At the r²SCAN+U level, the (001) facet of monoclinic BaMn₂O₇Si₂ [C2/c] (terminated by MnO over O) shows an empty surface states below conduction bottom of 0.52 eV and a tensile surface stress averaged over directions of 0.8 N/m. At the r²SCAN+U level, the (010) facet of groatite (CaH₂Mn₂NaO₁₂P₃) (terminated by Na over half a layer of H₄O₄ and 2 O) shows an empty surface states below conduction bottom of 0.36 eV and a tensile surface stress averaged over directions of 1.3 N/m. At the r2SCAN meta-GGA level, the (100) facet of monoclinic O₁₄PtSi₂Sr₈ [C2] (terminated by O over O and Sr) shows an empty surface states below conduction bottom of 0.11 eV and a tensile surface stress averaged over directions of 0.5 N/m. At the r²SCAN+rVV10 level, the (100) facet of monoclinic Ba₃P₃Sn [P2₁/c] (terminated by half a layer of Ba over P) shows an empty surface states below conduction bottom of 0.19 eV and a tensile surface stress averaged over directions of 0.8 N/m. According to r2SCAN meta-GGA, the (100) facet of orthorhombic Bi₂O₅Si [Cmc2₁] (terminated by half a layer of O over Bi) has an empty surface states below conduction bottom of 1.07 eV and a tensile surface stress averaged over directions of 0.2 N/m. At the r²SCAN+U level, the (110) facet of orthorhombic MoO₄Sc [Pbcn] (terminated by O over Mo) shows an empty surface states below conduction bottom of 0.13 eV and a tensile surface stress averaged over directions of -1.5 N/m. At the r2SCAN meta-GGA level, the (0001) facet of trigonal BaHfO₈V₂ [P-3m1] (terminated by half a layer of Ba over O) shows an empty surface states below conduction bottom of 0.16 eV and a tensile surface stress averaged over directions of 0.0 N/m. At the r2SCAN meta-GGA level, the (100) facet of orthorhombic Ir₂S₃ [Pbcn] (terminated by S over Ir) shows an empty surface states below conduction bottom of 0.25 eV and a tensile surface stress averaged over directions of 0.1 N/m. According to r²SCAN+rVV10, the (0001) facet of trigonal Ca₂P₂Sr [P-3m1] (terminated by Ca over P) has an empty surface states below conduction bottom of 0.31 eV and a tensile surface stress averaged over directions of 1.4 N/m. At the r2SCAN meta-GGA level, the (110) facet of cubic F₂Pb [Fm-3m] (terminated by F2Pb over F2Pb) shows an empty surface states below conduction bottom of 0.16 eV and a tensile surface stress averaged over directions of 0.4 N/m. According to r²SCAN+rVV10, the (010) surface of SrCaZnAs2 [Cmc21] (ending in Sr over As) has an empty surface states below conduction bottom of 0.18 eV and a tensile surface stress averaged over directions of 0.4 N/m. At the r2SCAN meta-GGA level, the (010) surface of CaNb2O4 [Pbcm] (ending in Ca over 4 O) shows an empty surface states below conduction bottom of 1.56 eV and a tensile surface stress averaged over directions of -0.6 N/m. According to r2SCAN meta-GGA, the (11-20) facet of bromellite (BeO) (terminated by BeO over BeO) has an empty surface states below conduction bottom of 1.73 eV and a tensile surface stress averaged over directions of -0.8 N/m. At the r²SCAN+U level, the (010) facet of monoclinic Cl₂Ni₃O₁₀Se₄ [C2/m] (terminated by half a layer of NiCl₂ over 3 O) shows an empty surface states below conduction bottom of 0.53 eV and a tensile surface stress averaged over directions of -0.2 N/m. According to r2SCAN meta-GGA, the (010) surface of Ag2Pd(NO2)4 [P21/c] (ending in Ag over O (out of NO2), O, NO (out of NO2), N, O and Pd) has an empty surface states below conduction bottom of 0.35 eV and a tensile surface stress averaged over directions of -0.3 N/m. At the r²SCAN+rVV10 level, the (001) surface of Bi2In4S9 [P21/m] (ending in Bi over S (out of InS2), S, InS (out of InS2) and In) shows an empty surface states below conduction bottom of 1.19 eV and a tensile surface stress averaged over directions of 0.7 N/m.